{"formula": "Ni₂FeO₂(BO₃) ludwigite", "xc": "r2SCAN+U", "formation energy from the elements [eV per atom]": -1.80}
{"formula": "Ag1 P1 S1", "sg": "Pnma", "xc": "rev-vdW-DF2", "formation energy from the elements [eV per atom]": -0.11}
{"formula": "Ge5As2Te8", "sg": "P-3m1", "xc": "r2SCAN+D4", "formation energy from the elements [eV per atom]": 0.00}
{"formula": "Y3Te2Se2", "sg": "C2/m", "xc": "DFT-r2SCAN", "formation energy from the elements [eV per atom]": -1.92}
{"formula": "MgZnO2", "sg": "P3m1", "xc": "DFT-HSE06", "formation energy from the elements [eV per atom]": -2.13}
{"formula": "In2 O7 V2", "sg": "C2/m", "xc": "r2SCAN+U+rVV10", "formation energy from the elements [eV per atom]": -2.18}
{"formula": "Ba3 Nb1 O6", "sg": "P1", "xc": "DFT-r2SCAN", "formation energy from the elements [eV per atom]": -2.86}
{"formula": "Au2 La1 Y1", "sg": "Amm2", "xc": "DFT-r2SCAN", "formation energy from the elements [eV per atom]": -0.91}
{"formula": "Te5 Y1", "sg": "Cmcm", "xc": "r2SCAN+D4", "formation energy from the elements [eV per atom]": -0.62}
{"formula": "stannite copper zinc germanium sulfide", "sg": "I-42m", "xc": "r2SCAN+rVV10", "formation energy from the elements [eV per atom]": -0.57}
{"formula": "Ca6Bi3O", "sg": "Cc", "xc": "r2SCAN+rVV10", "formation energy from the elements [eV per atom]": -1.35}
{"formula": "In1 S3 Sc1", "sg": "Cmc2₁", "xc": "DFT-r2SCAN", "formation energy from the elements [eV per atom]": -1.44}
{"formula": "rhombohedral LaCuO₃", "xc": "DFT-PBEsol", "formation energy from the elements [eV per atom]": -2.08}
{"formula": "Cr3IrN", "sg": "Pm-3m", "xc": "DFT-r2SCAN", "formation energy from the elements [eV per atom]": -0.35}
{"formula": "TmMoO4", "sg": "C2/c", "xc": "DFT-r2SCAN", "formation energy from the elements [eV per atom]": -2.97}
{"formula": "Ge1 O6 Sr1 Te1", "sg": "P312", "xc": "DFT-r2SCAN", "formation energy from the elements [eV per atom]": -1.97}
{"formula": "C4 N3 Zr8", "sg": "C2/m", "xc": "DFT-r2SCAN", "formation energy from the elements [eV per atom]": -1.38}
{"formula": "Au7 Cu3", "sg": "C2/m", "xc": "DFT-r2SCAN", "formation energy from the elements [eV per atom]": -0.02}
{"formula": "Ca4Al6O12S", "sg": "I-43m", "xc": "r2SCAN+rVV10", "formation energy from the elements [eV per atom]": -3.26}
{"formula": "GaAlAsP", "sg": "I212121", "xc": "DFT-HSE06", "formation energy from the elements [eV per atom]": -0.57}
{"formula": "CaGe3Se4", "sg": "Pm", "xc": "r2SCAN+rVV10", "formation energy from the elements [eV per atom]": -0.70}
{"formula": "Ba3 Fe2 O9 Te1", "sg": "P6₃/mmc", "xc": "r2SCAN+U", "formation energy from the elements [eV per atom]": -2.29}
{"formula": "silver tungsten sulfide", "sg": "I-42m", "xc": "r2SCAN+rVV10", "formation energy from the elements [eV per atom]": -0.35}
{"formula": "La4 Sc1 Te5", "sg": "R-3m", "xc": "r2SCAN+rVV10", "formation energy from the elements [eV per atom]": -1.72}